* PrPdCdZn3 (P-6m2): a learned potential, quasi-harmonic to first order, on a structure that the potential relaxed and DFT didn't αL (directional avg., 300 K, ML potential) 16.5 10⁻⁶/K, average Grüneisen parameter at 300 K from a machine-learning potential 2.05, (∂P/∂T)_V at 300 K from a machine-learned interatomic potential 4.40 MPa/K, MLIP-predicted coefficient of thermal expansion αa at 300 K 19.5 10⁻⁶/K, linear thermal expansivity parallel to b at T = 300 K (machine-learned force field) 19.5 10⁻⁶/K, axial thermal expansivity (1/c)(dc/dT) at 300 K from an ML potential 10.5 10⁻⁶/K